Ga2S2Te (I41md), P = 4 GPa by DFT (PBEsol) -> relative volume variation -10.91 %
Ge2N2O (Cmc21), +3% (001) biaxial strain, out-of-plane dimension fixed by DFT (LDA) -> strain energy 15.10 meV per atom, average in-plane stress (σ_xx + σ_yy)/2 (tensile > 0) 6.224 GPa
ilmenite-type MnNiO3 (R-3), -0.8% biaxial strain in the (0001) plane by DFT (PBEsol) -> highest spin moment of any atom 2.421 Bohr magnetons; vs observed: unstrained MnNiO3 (R-3): ordered moment = 2.2 μB (for Mn, neutron diffraction)
CaCo2Se4 (Fd-3m) by PBEsol+U -> computed direct gap E_g,dir 1.270 eV